Si(100)-(2×1) surface made up of H–Si–Si–OH dimers with all OH groups on one side of the row, band of the antisymmetric Mo-O stretch of O bonded to Mo and Si (mixed with the Si-O stretch of O bonded to Mo and Si; one mode per cell) at the reacting site after the step O-H* + O-MoO2Cl* → (O)2MoO2* + HCl (earlier: MoO2Cl2 binds at O-H and loses Cl as HCl), cell area 1.2 nm²; r2SCAN+rVV10 (remark: the product may have lower forms); d_avg of the bonds involved in the stretching mode: 1.887 angstrom; Cartesian spring constant between the bonded atoms along the internuclear axis: 19.9 eV/Å²; weight of the assigned motion in the band: 45 %